CsRh28Te4 (space group P4/mmm) by r2SCAN → shear elastic modulus 46 GPa, modulus of elasticity in tension 113 GPa
ZnBeF4 (space group Pnma) by r2SCAN → shear elastic modulus 31 GPa, modulus of elasticity in tension 79 GPa
Y3O2 (space group P-3m1) by r2SCAN → shear elastic modulus 33 GPa, modulus of elasticity in tension 87 GPa
Mg10Cd4SnTe16 (space group Pma2) by r2SCAN+rVV10 → shear elastic modulus 13 GPa, modulus of elasticity in tension 35 GPa
Ni3Ga2Al (space group P1) by r2SCAN → shear elastic modulus 77 GPa, modulus of elasticity in tension 200 GPa
CuCoO2 (space group P42/mmc) by r2SCAN+U → shear elastic modulus 28 GPa, modulus of elasticity in tension 78 GPa
LiTa2Se4 (space group Pmma) by r2SCAN → shear elastic modulus 38 GPa, modulus of elasticity in tension 93 GPa
Re2B3 (space group P63/mmc) by r2SCAN → shear elastic modulus 271 GPa, modulus of elasticity in tension 650 GPa